crystal	symmetry	method	remark	formation energy [eV/atom]
TiSb2O6F2	P-3, no. 147	r²SCAN	doubtful: it includes the strain energy of another functional's geometry	-1.97